Simulation summary

ordered Si₀.₅Ge₀.₅S₂ (P2₁, #4) was studied in HSEsol (remark: doubtful: it includes the strain energy of another functional's geometry), where its energy of mixing from SiS2 and GeS2 in the P21/c structure equals -0.181 meV/atom.